Computed values

[r2SCAN meta-GGA] aluminum nitride, H in an interstitial position (Hᵢ), charge -1, C3v symmetry, atom: the defect's H, with 3 Al as neighbours: Einstein wavenumber ν̃_E in the stiffest direction with the remaining atoms held fixed = 1689 1/cm, Einstein-oscillator wavenumber ν̃_E for one atom vibrating along its second-stiffest axis in an otherwise rigid lattice = 1688 1/cm, lowest principal Einstein frequency of the atom with the rest of the lattice held fixed = 1358 1/cm
[r2SCAN meta-GGA] m-hafnia, pair made of a Ti-on-Hf substitution and a Si-on-Hf substitution (TiHf–SiHf), charge 0, C1 symmetry, atom: the defect's Si, with 4 O as neighbours: Einstein wavenumber ν̃_E in the stiffest direction with the remaining atoms held fixed = 624 1/cm, Einstein-oscillator wavenumber ν̃_E for one atom vibrating along its second-stiffest axis in an otherwise rigid lattice = 606 1/cm, lowest principal Einstein frequency of the atom with the rest of the lattice held fixed = 500 1/cm
[HSE06 at r²SCAN's lattice] zinc oxide, F-on-O substitution (FO), charge +1, C3v symmetry, atom: the defect's F, with 4 Zn as neighbours: Einstein wavenumber ν̃_E in the stiffest direction with the remaining atoms held fixed = 253 1/cm
[RPBE at r²SCAN's lattice] 4H-silicon carbide, pair made of a Ti-on-Si substitution and a Si-on-C antisite defect (TiSi–SiC), 4H polytype, charge -1, Cs but nearly C3v symmetry, atom: the defect's Si, with 3 Si and 1 Ti as neighbours: Einstein wavenumber ν̃_E in the stiffest direction with the remaining atoms held fixed = 463 1/cm
[PBEsol at r²SCAN's lattice] IGZO (P2/m), F-on-O substitution (FO), Ga and Zn ordered in rows, charge +1, Cs symmetry, atom: the defect's F, with 1 Zn and 3 In as neighbours: Einstein wavenumber ν̃_E in the stiffest direction with the remaining atoms held fixed = 331 1/cm
[r2SCAN meta-GGA] silicon, Al in an interstitial position (Alᵢ), charge +1, Td symmetry, atom: the defect's Al, with 10 Si as neighbours: Einstein wavenumber ν̃_E in the stiffest direction with the remaining atoms held fixed = 288 1/cm, Einstein-oscillator wavenumber ν̃_E for one atom vibrating along its second-stiffest axis in an otherwise rigid lattice = 287 1/cm, lowest principal Einstein frequency of the atom with the rest of the lattice held fixed = 287 1/cm, largest wavenumber from the one-atom partial Hessian (rest of the 64-site supercell frozen, one k-point) = 287 1/cm
[PBEsol at r²SCAN's lattice] alpha-quartz SiO2 (P3221), Mg on Si's site, charge -2, C2 symmetry, atom: the defect's Mg, with 4 O as neighbours: Einstein wavenumber ν̃_E in the stiffest direction with the remaining atoms held fixed = 453 1/cm
[HSE06 at r²SCAN's lattice] HZO (Pc), N-on-O substitution (NO), polar orthorhombic phase, Hf and Zr in alternate (001) planes, charge -1, at a 4-fold site of O, C1 symmetry, atom: the defect's N, with 2 Hf, 2 Zr and 3 O as neighbours: Einstein wavenumber ν̃_E in the stiffest direction with the remaining atoms held fixed = 681 1/cm